DFT results

DFT-r2SCAN predicts that NaAg₃HfTe₄ (sodium silver hafnium telluride) (P4̄3m, cubic) has a magnetic moment per atom of 0.00 Bohr magnetons per atom.

DFT-r2SCAN gives CsTa12W14Sb4 (P4/mmm) a magnetic moment per atom of 0.00 Bohr magnetons per atom.

DFT-r2SCAN gives Ti₂Co₂Ga₁₀H (titanium cobalt gallium hydride) (I4mm, tetragonal) a magnetic moment per atom of 0.00 Bohr magnetons per atom.

r2SCAN+rVV10 gives zinc tin phosphide (P3̄m1, trigonal) a magnetic moment per atom of 0.00 Bohr magnetons per atom.

DFT-r2SCAN predicts that intermetallic LiScCuAl (F4̄3m, cubic) has a magnetic moment per atom of 0.00 Bohr magnetons per atom.

DFT-r2SCAN predicts that lithium nitridotungstate (P4₂/nmc, tetragonal) has a magnetic moment per atom of 0.00 Bohr magnetons per atom.

r2SCAN+rVV10 predicts that AgGaP2S6 (P-31c) has a magnetic moment per atom of 0.00 Bohr magnetons per atom.

DFT-r2SCAN gives Zr₃Ti₆SbO₂₀ (P2, monoclinic) a magnetic moment per atom of 0.00 Bohr magnetons per atom.

DFT-r2SCAN predicts that rhombohedral BaTiO3 (R3m) has a magnetic moment per atom of 0.00 Bohr magnetons per atom.

DFT-r2SCAN gives Co₂Ni₃Sb (cobalt nickel antimonide) (P6₃/m, hexagonal) a magnetic moment per atom of 0.86 Bohr magnetons per atom.

r2SCAN+rVV10 predicts that PbNd₃Sb₄Se₄S₈ (P1, triclinic) (remark: 4f moments left out) has a magnetic moment per atom of 0.00 Bohr magnetons per atom.

r2SCAN+rVV10 predicts that Li3Sb(OH)6F2 (R-3m) has a magnetic moment per atom of 0.00 Bohr magnetons per atom.